r²SCAN+rVV10 gives Ni2IrTe6 (space group P-31m) a R at λ = 450 nm of 53 %, a R at λ = 550 nm of 53 %, a R at λ = 633 nm of 56 % and a R at λ = 650 nm of 56 %.
r2SCAN gives Zr4VNi4P4 (space group I4/m) a R at λ = 450 nm of 45 %, a R at λ = 550 nm of 43 %, a R at λ = 633 nm of 47 % and a R at λ = 650 nm of 49 %.